DFT results

| crystal | symmetry | system | functional | remark | highest zone-center phonon frequency [cm⁻¹] |
|---|---|---|---|---|---|
| Mg6Al2N | Fm-3m, No. 225 | - | PET-OMAD-S (machine-learned potential) | without LO-TO splitting | 464 |
| ordered In0.5Al0.5P0.5Sb0.5 | R3m, No. 160 | on the lattice of InAlAsSb | PET-OMat-S (machine-learned potential) | without LO-TO splitting | 317 |